Calculated properties

- bare Ru(0001) surface, band of the antisymmetric Ru-C stretch of CH bonded to two C and Ru (mixed with the skeletal bend at CH bonded to two C and Ru; 2 modes per cell) at the reacting site after the step RuCp2 → C10H9Ru* + H* (RuCp2 dissociates at a C-H bond of a ring), cell area 1.0 nm²: rev-vdW-DF2 (remark: such values missed their lab check in r2SCAN+rVV10; the product may have lower forms) harmonic wavenumber (intensity-weighted mean) 400 cm-1
- Al₃Sc [Pm3̄m, No. 221], substitutional Bi impurity at the Al site: RPBE on r²SCAN geometries (remark: not checked against measurements) solution energy (against bulk Bi and bulk Al) 1.71 eV
- freestanding (100)-oriented HfO2 thin film 6 cation layers thick, cut from the ferroelectric orthorhombic Pca2_1 phase, polar axis c, 1×2 cell, bare, 1 Ti for Hf per 51 Å² cell, dopants in the middle layers: r²SCAN+rVV10 (remark: not checked against measurements; the doped film is only metastable) mean change on doping in the bond vectors of cation layer 1 (counted from the surface, mean of both faces) 0.04 Å, mean change on doping in the bond vectors of cation layer 2 (counted from the surface, mean of both faces) 0.08 Å, mean change on doping in the bond vectors of cation layer 3 (counted from the surface, mean of both faces) 0.11 Å
- zinc blende Si0.5Ge0.5 [F-43m, no. 216], substitutional mercury impurity at the silicon site (Hg_{Si}), an ordered alloy, charge 0, spin 1, about C3v symmetry, nucleus: Ge with 3 Si at 2.36 to 2.39 Å and 1 Hg at 2.59 Å, with the most spin, mean of 3 alike: r²SCAN on HSE06 geometries (remark: the ground state is unsure; the isotropic part lacks core polarization) isotropic ⁷³Ge hyperfine coupling a -11.3 MHz, axial ⁷³Ge hyperfine coupling b (A∥ = a + 2b) -5.79 MHz
- clean Si(111)(2×2) with adatoms, band of the symmetric Si-Cl stretch of Cl bonded to Si (mixed with the Si-Si stretch of SiH bonded to two Cl and Si; one mode per cell) at the reacting site after the step SiH2Cl2(g) → SiHCl2* + H* (at an adatom and the nearest rest atom (bare Si and bare Si)), cell area 1.5 nm²: PBEsol (remark: not checked against measurements; the product may have lower forms; rough, from few k-points) infrared intensity (per cell, summed over both in-plane directions) 28 km/mol
- ordered Hf0.5Zr0.5O2 [Pc, no. 7], substitutional carbon impurity at the oxygen site (C_{O}), O site, 1 Hf + 2 Zr neighbours at a mean 2.11 Å, net moment 1 μB at charge +1 and 0 μB at charge 0, metastable form at charge +1: DD-r²SCAN (remark: one charge is never the lowest (negative U); the host also self-traps holes; such values missed their lab check) emission width at 0 K (hole capture at charge 0) 0.53 eV
- molybdenum phosphide [P-6m2, no. 187], Zn in solid solution, rich limits from the elemental reference phases or the onset of spontaneous vacancy formation, neglecting secondary compound phases: PBEsol on r²SCAN geometries (remark: the same calculation in r2SCAN missed its lab check) equilibrium activation energy of diffusion by P vacancies, from its most stable site (Mo-rich) 3.63 eV, equilibrium activation energy of diffusion by P vacancies, from its most stable site (P-rich) 5.99 eV
- fluorinated anatase TiO2(101), with 5.2 terminal F and 5.2 bridging F per nm², O atom (bonded to H and C; donating an H bond to F) of intact adsorbed HCOOH, coverage 0.86 per nm²: r²SCAN ΔSCF on r²SCAN+rVV10 geometries (remark: its lab check passed, but had no case like this) core-level O 1s binding energy (from the vacuum level of the adsorbate-free surface, calibrated to one measured line) 540.91 eV, core-level O 1s binding-energy shift (relative to the substrate's own line) 3.57 eV, initial-state part of the O 1s shift (relative to the substrate's own line) 1.14 eV, final-state (screening) part of the O 1s shift (relative to the substrate's own line) 2.43 eV